DFT results

HSE06 on r2SCAN geometries predicts that an O atom (bonded to 2 Ga and 1 Zn at 1.87 to 2.07 Å) in amorphous InGaZnO4 of low density (5.24 g/cm³) (defect-free, quenched sample 5) (remark: such values missed their lab check; a learned potential made the glass) has a ¹⁷O NMR quadrupolar coupling parameter C_Q of 5.01 MHz.